[PBEsol + transition-state theory with r2SCAN vibrations] CaSi (calcium monosilicide) in Cmcm, #63, Si(i) defect (remark: the same calculation in r2SCAN missed its lab check on diffusion in compounds; a lower path may exist): base-10 logarithm of the a-axis defect diffusivity in cm²/s at 300 °C = -6.4
[RPBE + transition-state theory with r2SCAN vibrations] adatom of hafnium on the D022-ordered Al3Hf(112) surface terminated by aluminum, top atoms shifted to the lowest form found in the cut's own cell (remark: the same calculation in r2SCAN missed its lab check on pure metals' adatoms; its lowest form is Hf on Al's site plus Al adatom; a lower path may exist; no saddle was resolved above the path's highest minimum; the saddle point is unconfirmed; uses lower magnetic states in which it wasn't relaxed): log10 of the single-defect diffusivity in the [11-1] direction in cm² s⁻¹ at 300 °C = -16.3, lg(δD) for surface mass transport parallel to [11-1], δD in cm³/s, T = 100 °C, stoichiometric crystal = -51.2, lg(δD) for surface mass transport parallel to [11-1], δD in cm³/s, T = 300 °C, stoichiometric crystal = -36.5, lg(δD) for surface mass transport parallel to [11-1], δD in cm³/s, T = 400 °C, stoichiometric crystal = -32.5
[r2SCAN + transition-state theory with r2SCAN vibrations] atomic silicon adsorbed on the Si-terminated (021) surface of ZrSi2 in the C49 structure, ideal cut (remark: this method missed its lab check on pure metals' adatoms; another, rearranged cut of this plane is lower; this ideal face wouldn't be stable in equilibrium): log10 of the single-defect diffusivity in the [100] direction in cm² s⁻¹ at 300 °C = -4.3
[PBEsol + transition-state theory with r2SCAN vibrations] intermetallic CuAl in C2/m, #12, Cu_Al–V_Al defect complex, cell with β = 125° (remark: the same calculation in r2SCAN missed its lab check on diffusion in compounds; its lowest form is Cu vacancy plus 2 × Cu on Al's site; a lower path may exist): base-10 logarithm of the b-axis defect diffusivity in cm²/s at 300 °C = -12.6
[r2SCAN + transition-state theory with r2SCAN vibrations] intermetallic PtAl in P2_13, #198, Al(i) defect (remark: this method missed its lab check on diffusion in compounds; its lowest form is Al on Pt's site plus Pt interstitial): lg D of the migrating defect, D in cm² s⁻¹, 300 °C = -7.3
[PBEsol + transition-state theory with r2SCAN vibrations] the Ru vacancy on Ru/Si-terminated CsCl-type RuSi(211), ideal cut (remark: the same calculation in r2SCAN missed its lab check on pure metals' adatoms; this ideal face wouldn't be stable in equilibrium): log10 of the single-defect diffusivity in the [01-1] direction in cm² s⁻¹ at 300 °C = -23.6
[PBEsol + transition-state theory with r2SCAN vibrations] PdSi (palladium monosilicide) in Pnma, #62, Si_Pd–V_Pd defect complex (remark: the same calculation in r2SCAN missed its lab check on diffusion in compounds; a lower path may exist): base-10 logarithm of the a-axis defect diffusivity in cm²/s at 300 °C = -20.7
[RPBE + transition-state theory with r2SCAN vibrations] the Si vacancy on Sc/Si-terminated CrB-type ScSi(010), ideal cut, lowest-energy termination (remark: the same calculation in r2SCAN missed its lab check on pure metals' adatoms; uses lower magnetic states in which it wasn't relaxed): base-10 logarithm of the defect diffusion coefficient (cm²/s) across [001] at 300 °C = -26.2, log10 of the mass-transfer surface diffusivity δ_s·D_s in cm^3/s across [001] at 100 °C, stoichiometric composition = -69.9, log10 of the mass-transfer surface diffusivity δ_s·D_s in cm^3/s across [001] at 300 °C, stoichiometric composition = -48.2, log10 of the mass-transfer surface diffusivity δ_s·D_s in cm^3/s across [001] at 400 °C, stoichiometric composition = -42.2
[r2SCAN + transition-state theory with r2SCAN vibrations] adsorbed Ta atom on Si-terminated Ta2Si(211) (CuAl2 type), ideal cut (remark: this method missed its lab check on pure metals' adatoms; its lowest form is Ta on Si's site plus Si adatom; may include the magnetism of the slab's underside; another, rearranged cut of this plane is lower; this ideal face wouldn't be stable in equilibrium): base-10 logarithm of the defect diffusion coefficient (cm²/s) across [-111] at 300 °C = -22.4, log10 of the mass-transfer surface diffusivity δ_s·D_s in cm^3/s across [-111] at 100 °C, stoichiometric composition = -56.9, log10 of the mass-transfer surface diffusivity δ_s·D_s in cm^3/s across [-111] at 300 °C, stoichiometric composition = -40.3, log10 of the mass-transfer surface diffusivity δ_s·D_s in cm^3/s across [-111] at 400 °C, stoichiometric composition = -35.7
[RPBE + transition-state theory with r2SCAN vibrations] the Al adatom on Al-terminated D022 Al3Nb(110), ideal cut, lowest-energy termination (remark: the same calculation in r2SCAN missed its lab check on pure metals' adatoms): base-10 logarithm of the defect diffusion coefficient (cm²/s) across [-110] at 300 °C = -9.8, log10 of the mass-transfer surface diffusivity δ_s·D_s in cm^3/s across [-110] at 100 °C, stoichiometric composition = -29.1, log10 of the mass-transfer surface diffusivity δ_s·D_s in cm^3/s across [-110] at 300 °C, stoichiometric composition = -22.0, log10 of the mass-transfer surface diffusivity δ_s·D_s in cm^3/s across [-110] at 400 °C, stoichiometric composition = -20.0
[RPBE + transition-state theory with r2SCAN vibrations] intermetallic Al3Y in P6_3/mmc, #194, Al(i) defect (remark: the same calculation in r2SCAN missed its lab check on diffusion in compounds): log10 D_d ∥ c (defect diffusivity in cm²/s, T = 300 °C) = -5.0
[r2SCAN + transition-state theory with r2SCAN vibrations] intermetallic Al6Re in Cmcm, #63, V(Re) defect (remark: this method missed its lab check on diffusion in compounds; a lower path may exist; may not be converged with the cell's size): base-10 logarithm of the a-axis defect diffusivity in cm²/s at 300 °C = -37.1
[RPBE + transition-state theory with r2SCAN vibrations] adsorbed atomic Mo on the Mo(110) surface (bcc phase), ideal cut (remark: the same calculation in r2SCAN missed its lab check): log10 of the single-defect diffusivity in the [001] direction in cm² s⁻¹ at 300 °C = -7.8, log10 of the surface diffusion coefficient for mass transport times layer thickness, δD_s in cm³/s, along [001] at 100 °C = -31.8, log10 of the surface diffusion coefficient for mass transport times layer thickness, δD_s in cm³/s, along [001] at 300 °C = -24.2, log10 of the surface diffusion coefficient for mass transport times layer thickness, δD_s in cm³/s, along [001] at 400 °C = -22.1
[PBEsol + transition-state theory with r2SCAN vibrations] the Ta adatom on Si/Ta-terminated C40 TaSi2(11-20), ideal cut, lowest-energy termination (remark: the same calculation in r2SCAN missed its lab check on pure metals' adatoms; a lower path may exist; this ideal face wouldn't be stable in equilibrium): log10 of the single-defect diffusivity in the [001] direction in cm² s⁻¹ at 300 °C = -33.3, lg(δD) for surface mass transport parallel to [001], δD in cm³/s, T = 100 °C, stoichiometric crystal = -72.0, lg(δD) for surface mass transport parallel to [001], δD in cm³/s, T = 300 °C, stoichiometric crystal = -50.1, lg(δD) for surface mass transport parallel to [001], δD in cm³/s, T = 400 °C, stoichiometric crystal = -44.1
[r2SCAN + transition-state theory with r2SCAN vibrations] TiSi2 in Cmcm, Ti-Si divacancy (remark: this method missed its lab check on diffusion in compounds; a lower path may exist): log10 D_d ∥ c (defect diffusivity in cm²/s, T = 300 °C) = -20.9
[r2SCAN + transition-state theory with r2SCAN vibrations] single Ni vacancy at the mixed Al/Ni-terminated NiAl(110) surface (CsCl type), ideal cut (remark: this method missed its lab check on pure metals' adatoms): base-10 logarithm of the defect diffusion coefficient (cm²/s) across [001] at 300 °C = -18.3, log10 of the mass-transfer surface diffusivity δ_s·D_s in cm^3/s across [001] at 100 °C, stoichiometric composition = -44.9, log10 of the mass-transfer surface diffusivity δ_s·D_s in cm^3/s across [001] at 300 °C, stoichiometric composition = -32.5, log10 of the mass-transfer surface diffusivity δ_s·D_s in cm^3/s across [001] at 400 °C, stoichiometric composition = -29.1
[PBEsol + transition-state theory with r2SCAN vibrations] intermetallic Al3Ir in P6_3/mmc, #194, paired Al and Ir vacancies (remark: the same calculation in r2SCAN missed its lab check on diffusion in compounds; a lower path may exist; the crystal distorts easily, so it may depend on the cell): lg D of the defect itself, ⊥ c, 300 °C, D in cm² s⁻¹ = -27.2
[r2SCAN + transition-state theory with r2SCAN vibrations] Al2La in Fd-3m, Al on La's site paired with one La vacancy (remark: this method missed its lab check on diffusion in compounds): lg D of the migrating defect, D in cm² s⁻¹, 300 °C = -15.3
[RPBE + transition-state theory with r2SCAN vibrations] adsorbed Rh atom on Al-terminated RhAl(210) (CsCl type), ideal cut, lowest-energy termination (remark: the same calculation in r2SCAN missed its lab check on pure metals' adatoms; uses lower magnetic states in which it wasn't relaxed): log10 of the single-defect diffusivity in the [001] direction in cm² s⁻¹ at 300 °C = -14.5, lg(δD) for surface mass transport parallel to [001], δD in cm³/s, T = 100 °C, stoichiometric crystal = -34.1, lg(δD) for surface mass transport parallel to [001], δD in cm³/s, T = 300 °C, stoichiometric crystal = -25.4, lg(δD) for surface mass transport parallel to [001], δD in cm³/s, T = 400 °C, stoichiometric crystal = -22.9
[RPBE + transition-state theory with r2SCAN vibrations] intermetallic ZrAl in Cmcm, #63, Al(i) defect (remark: the same calculation in r2SCAN missed its lab check on diffusion in compounds): base-10 logarithm of the a-axis defect diffusivity in cm²/s at 300 °C = -5.5
[PBEsol + transition-state theory with r2SCAN vibrations] the Rh vacancy on Si-terminated MnP-type RhSi(001), ideal cut, lowest-energy termination (remark: the same calculation in r2SCAN missed its lab check on pure metals' adatoms; a lower path may exist; may depend on the cell's size; this ideal face wouldn't be stable in equilibrium): log10 of the single-defect diffusivity in the [010] direction in cm² s⁻¹ at 300 °C = -10.3
[r2SCAN + transition-state theory with r2SCAN vibrations] intermetallic Al2Ca in Fd-3m, #227, Al(i) defect (remark: this method missed its lab check on diffusion in compounds): lg D of the migrating defect, D in cm² s⁻¹, 300 °C = -4.0
[PBEsol + transition-state theory with r2SCAN vibrations] Rh2Si in Pnma, interstitial Si (remark: the same calculation in r2SCAN missed its lab check on diffusion in compounds): base-10 logarithm of the a-axis defect diffusivity in cm²/s at 300 °C = -8.4
[RPBE + transition-state theory with r2SCAN vibrations] PtAl2 (platinum dialuminide) in Fm-3m, #225, Pt(i) defect (remark: the same calculation in r2SCAN missed its lab check on diffusion in compounds): lg D of the migrating defect, D in cm² s⁻¹, 300 °C = -21.9